Calculated properties

| Compound | Symmetry | System | Theory | Remark | ΔEf [eV/atom] | experiment |
|---|---|---|---|---|---|---|
| rhombohedral Sb2Se3 | - | 2D slab, 1 monolayer | PBE+D3 | - | -0.19 | - |
| rock-salt AgCl | - | - | DFT-PBE | - | -0.45 | formation enthalpy = -127 kJ/mol (298 K) |
| trigonal TiWAlC | No. 164 | - | DFT (LDA) | - | -0.44 | - |
| rhombohedral ordered ZnS0.5Se0.5 | No. 160 | - | DFT-PBEsol | - | -0.73 | - |
| tetragonal PdPtS2 | No. 98 | - | DFT-PBEsol | - | -0.43 | - |
| monoclinic TaSn2S5Se | No. 8 | 2D slab, 1 monolayer | PET-OMAD-S (machine-learned potential) | doubtful: it includes the strain energy of another functional's geometry | -0.59 | - |
| FeSi-type CrSi | - | - | WC | doubtful: it includes the strain energy of another functional's geometry | -0.32 | formation enthalpy = -15 kcal/mol (298 K) |
| orthorhombic TiSi3O8 | No. 71 | - | SevenNet-l3i5 (machine-learned potential) | - | -2.65 | - |
| orthorhombic SrZrO3 | No. 62 | - | DFT-r2SCAN | - | -3.64 | formation enthalpy = -422.6 kcal/mol, or -3.665 eV/atom (298 K) |
| rhombohedral Tl3GaAl4 | No. 166 | - | DFT-PBEsol | - | 0.26 | - |
| baddeleyite-type TaNO | - | - | SevenNet-0 (machine-learned potential) | - | -1.97 | - |
| tetragonal BaRu2P2 | No. 139 | - | MACE-MPA-0 (machine-learned potential) | - | -0.95 | - |
| rhombohedral ordered Zn0.75Cd0.25Cl2 | No. 166 | 2D slab, 1 monolayer | PET-OMat-S+D3(BJ) (machine-learned potential) | - | -1.28 | - |
| hexagonal SnO2 | No. 194 | - | DFT-PBEsol | - | -1.24 | SnO2 (tetragonal, P42/mnm): formation enthalpy = -577.63 kJ/mol (298 K) |
| tetragonal Cs2PtClF5 | No. 107 | - | DFT-r2SCAN | - | -2.24 | - |
| Nb2Mo2Se3S3 | Pm | - | rVV10 | doubtful: it includes the strain energy of another functional's geometry | -0.80 | - |